{"compound": "dissociation of adsorbed AlHBr2 into adsorbed AlBr2 and H on Mo(110)", "method": "RPBE//rev-vdW-DF2", "remark": "this method puts whole depositions too far uphill", "reaction energy with each species adsorbed separately [eV]": -0.09}
{"compound": "reaction Zn(hfac)* → Zn* + hfac* on Ru(0001)", "system": "hfac: hexafluoroacetylacetonate", "method": "r2SCAN+rVV10//rev-vdW-DF2", "remark": "this method puts whole depositions too far uphill", "reaction energy with each species adsorbed separately [eV]": -0.01}
{"compound": "OH-terminated amorphous SiO2 (4.1 OH nm⁻²)", "system": "reaction O-[C5H13O2Si]* + MoF6 → O-MoF5* + [C5H13O2Si]F at a full inhibitor layer of trimethoxy(propyl)silane (bound by Si(nPr)(OMe)3 + H* → SiC5H13O2* + CH4O; 2.8 per nm²), less one molecule per cell,, simulation cell cross-section 1.45 nm²", "method": "HSE06-D3(BJ)//r2SCAN+rVV10", "remark": "not checked against measurements; one patch of a glass that a learned potential made; the separated products may be too high; the slab has a lower form", "ΔE_rxn (separated reactants → separated products) [eV]": 0.02}